DFT results

[r2SCAN-D4//ωB97X-D3(BJ)] gas-phase ion-pair formation e⁻ + YEtCl2 → YCl2⁻ + C2H5⁺ + e⁻ (remark: not checked against measurements): thermochemical threshold E_th(0 K) = 9.73 eV
[B2GP-PLYP-D3(BJ)//ωB97X-D3(BJ)] dissociative electron attachment to gas-phase CHF2I yielding F⁻ and CHFI (remark: not checked against measurements): thermochemical threshold E_th(0 K) = 1.51 eV